First-principles data

An O–B defect pair (O_N–B_N) in h-boron nitride (P6_3/mmc) (at the measured lattice, charge 0, spin 1/2, about C1 symmetry, nucleus: B with 2 N at 1.44 to 1.46 Å and 1 B at 1.57 Å, 1.57 Å from the atom with the most spin) was studied in HSE06 (remark: in a test radical the isotropic part was over 25% off the all-electron value), where its isotropic ¹¹B hyperfine coupling a equals -14.9 MHz and its axial ¹¹B hyperfine coupling b (A∥ = a + 2b) equals 4.46 MHz.